HSE06 on r²SCAN geometries run on amorphous indium gallium oxide with an atomic In:Ga ratio of 1:5, Ga atom (bonded to 4 O at 1.80 to 1.93 Å), no defects, quench #8 (remark: such values missed their lab check; a learned potential made the glass) finished: ⁷¹Ga quadrupolar coupling constant C_Q = -28.1 MHz
rev-vdW-DF2 run on α-quartz SiO2(10-10) with 7.6 vicinal silanols per nm², ordered monolayer of the aminosilane C10H17NSi (O-H* + R-SiMe2(NMe2) → O-SiMe2R* + HNMe2, R = phenyl), 2-molecule cell, 2.55 molecules/nm² (remark: not checked against measurements) finished: reaction energy per molecule relative to the uncoated surface and gas-phase molecules (negative = favorable) = -0.79 eV, grafting energy per unit area from the vapour onto the ungrafted surface (negative = favourable) = -2.0 eV/nm²
RPBE run on a perfect crystal of fcc Cu, pulled normal to (771) at 0 K with the lateral lattice held and no shear, in its smallest cell, which allows no slip, tension positive finished: σn at ε = 33.75% = 16.6 GPa, σn at ε = 34.5% = 16.6 GPa, σn at ε = 36% = 16.6 GPa, σn at ε = 39% = 16.5 GPa, σn at ε = 42% = 16.3 GPa
ωB97M-V//ωB97X-D3(BJ) run on MoCl2F3 + HF → MoClF4 + HCl (gas-phase protonolysis) (remark: this method missed its lab check on transition metals' reaction enthalpies) finished: 298 K reaction enthalpy = -11.7 kJ mol⁻¹, free enthalpy of reaction ΔrG at 100 °C and 1 bar = -10.9 kJ mol⁻¹, free enthalpy of reaction ΔrG at 200 °C and 1 bar = -10.7 kJ mol⁻¹, free enthalpy of reaction ΔrG at 300 °C and 1 bar = -10.5 kJ mol⁻¹, free enthalpy of reaction ΔrG at 400 °C and 1 bar = -10.3 kJ mol⁻¹
r²SCAN on r²SCAN+rVV10 geometries run on clean β-Si3N4(0001) surface, O atom (in C5MoO5; bonded to C, and to Si of the surface; O-C 1.27 Å, O-surface Si 1.84 Å) of reacted Mo(CO)6 (split into C5MoO5 (on N and Si) and CO (on N and Si)), adsorbate coverage of 0.67 per nm² (remark: the surface is metastable, as it has a lower form; other products may be lower) finished: Bader charge on O in the ground state = -1.31 e, Bader charge on O in the core-hole state, including the charge of the hole = -0.80 e, core-hole-induced increase in the adsorbate's Bader electron count (overestimates CT) = 0.36
DD-r²SCAN run on 4H-SiC (space group P63mc), Mg on Si's site next to Sc on Si's site, in its lowest form at each charge (remark: the spin is unsure; not checked against measurements) finished: relaxation volume (charge state +1, electron reservoir at the VBM) = 16.8 Å3, V_rel (q = +1, EF = CBM) = 17.3 Å3, gradient of formation energy against tensile biaxial strain, (001) plane, charge +1, p-type limit (EF at VBM) = -554 meV/%, strain derivative of the defect formation energy for uniaxial stress along [100] (tensile strain positive), charge state +1, EF at the VBM, minimum over defect orientations = -224 meV/%, max ∂E_form/∂ε for [100] uniaxial stress, tension positive, maximum taken over orientations, charge state q = +1, εF = VBM = -220 meV/%
DFT (r2SCAN) run on polar orthorhombic (Pca21) Hf0.5Zr0.5O2 with Ba on 3.12% of the cation sites and compensating vacancies on 1.56% of the O sites, uniform cation-plane-crossing switching path through Pbcm (oxygen crosses), (111) film, ε_biax = +1%, one quasirandom Zr16Hf15BaO63 cell (remark: not checked against measurements) finished: activation barrier for ferroelectric switching = 159.5 meV per formula unit, E_reversed − E_initial (dopants fixed in place) = 2.1 meV per formula unit, spontaneous polarization Ps (half the switched charge along c) = 67.2 μC/cm²
a collision-limit estimate on CCSD(T)//PBE0-D3(BJ) run on gas-phase reaction NiF → Ni + F (remark: not checked against measurements; a ground state's spin is unsure; a large T1 diagnostic; the program warned about an electronic state) finished: log10 of the upper-bound first-order rate constant (s⁻¹) in the high-pressure limit at 200 °C = -29.6, log10 of the upper-bound first-order rate constant (s⁻¹) in the high-pressure limit at 300 °C = -21.8, log10 of the upper-bound first-order rate constant (s⁻¹) in the high-pressure limit at 400 °C = -16.3